First-principles data

formula	system	method	remark	Ec − ε(-1/-2) [eV]	ε(-1/-2) − Ev [eV]
O interstitial defect in amorphous InGaZnO₄, cooling rate = 270 K/ps	at a site where it rests at charge 0 as a peroxide ion, with O bonded to Ga at 1.98 Å, Ga at 2.12 Å, and O bonded to In at 2.09 Å, In at 2.22 Å	r²SCAN	a learned potential made the glass; not checked against measurements, and a related check on crystals missed; a single hole may be bound too weakly; one site in one model; a lower form of another sort isn't counted; the holes would rather be in the valence band	1.38	-0.14